Computed values

In₃N₂P [P3m1], neutral nitrogen vacancy (site 2 of 4), 36 atoms/cell / r²SCAN / average displacement of first-nearest-neighbor atoms away from the defect site -0.076 Å / maximum displacement of a host atom from its unrelaxed position 0.580 Å
TaNbC2 [P-1], neutral C vacancy (site 1 of 5), 32-atom cell / r²SCAN / average displacement of first-nearest-neighbor atoms away from the defect site 0.056 Å / maximum displacement of a host atom from its unrelaxed position 0.059 Å
Pb₆SnSSe₆ [Cm], neutral lead vacancy (site 4 of 6), 42 atoms/cell / r²SCAN / average displacement of first-nearest-neighbor atoms away from the defect site 0.110 Å / maximum displacement of a host atom from its unrelaxed position 0.217 Å
Mg₂Cd₄S₅Se [Cm], neutral sulfur vacancy (site 3 of 5), 36 atoms/cell / r²SCAN / average displacement of first-nearest-neighbor atoms away from the defect site -0.318 Å / maximum displacement of a host atom from its unrelaxed position 0.626 Å
In₂Ga₄P₅Sb [Cm], neutral gallium vacancy (site 4 of 4), 36 atoms/cell / PBEsol / average displacement of first-nearest-neighbor atoms away from the defect site -0.146 Å / maximum displacement of a host atom from its unrelaxed position 0.311 Å
Cd2Zn2SeTe3 [Pm], neutral Cd-on-Zn antisite (next to 1 Se and 3 Te), 32-atom cell / r²SCAN / average displacement of first-nearest-neighbor atoms away from the defect site 0.150 Å / maximum displacement of a host atom from its unrelaxed position 0.158 Å
strontium palladium copper arsenide (Sr₂PdCuAs₂) [P6̄m2], neutral copper-on-palladium antisite, 24 atoms/cell / r²SCAN / average displacement of first-nearest-neighbor atoms away from the defect site -0.095 Å / maximum displacement of a host atom from its unrelaxed position 0.095 Å
hafnium niobium titanium carbide (Hf₂NbTi₂C₅) [R3̄m], neutral titanium-on-niobium antisite, 40 atoms/cell / r²SCAN / average displacement of first-nearest-neighbor atoms away from the defect site -0.018 Å / maximum displacement of a host atom from its unrelaxed position 0.019 Å
LaAl2C2 [P-3m1], neutral C vacancy, 30-atom cell / r²SCAN / average displacement of first-nearest-neighbor atoms away from the defect site 0.084 Å / maximum displacement of a host atom from its unrelaxed position 0.087 Å
tantalum tin selenide (Ta₂Sn₃Se₁₀) [P1̄], neutral selenium-on-tin antisite (site 2 of 2), 30 atoms/cell / r²SCAN+D3(BJ) / average displacement of first-nearest-neighbor atoms away from the defect site -0.032 Å / maximum displacement of a host atom from its unrelaxed position 0.054 Å
Zr2Ti2NbN5 [R3m], neutral Nb-on-Zr antisite (site 1 of 2), 40-atom cell / r²SCAN / average displacement of first-nearest-neighbor atoms away from the defect site 0.005 Å
Sn3Ge7Si6 [Cm], neutral Ge-on-Si antisite (site 6 of 6), 48-atom cell / r²SCAN / average displacement of first-nearest-neighbor atoms away from the defect site 0.040 Å / maximum displacement of a host atom from its unrelaxed position 0.040 Å